Simulation summary

β-Si3N4 (space group P63/m), interstitial N, charge 0, spin 1/2, about Cs symmetry, nucleus: N with 3 Si at 1.71 to 1.74 Å, 3.7 Å from the atom with the most spin, mean of 2 alike
functional: HSE06 hybrid DFT
smallest-magnitude principal value of the ¹⁴N hyperfine tensor: 3.93 MHz
nitrogen-14 hyperfine interaction tensor eigenvalue with the middle absolute value: 3.99 MHz
¹⁴N HFC tensor principal value of greatest magnitude: 7.71 MHz
core contribution to A_iso(¹⁴N): -1.03 MHz

wurtzite GaN, manganese-for-gallium substitution (Mn_Ga), charge 0, spin 2, about C3v symmetry, nucleus: N with 4 Ga at 1.94 to 1.95 Å, 4.92 Å from the atom with the most spin, mean of 6 alike
functional: HSE06 hybrid DFT
smallest-magnitude principal value of the ¹⁴N hyperfine tensor: 0.46 MHz
nitrogen-14 hyperfine interaction tensor eigenvalue with the middle absolute value: 0.46 MHz
¹⁴N HFC tensor principal value of greatest magnitude: 0.78 MHz
core contribution to A_iso(¹⁴N): -0.06 MHz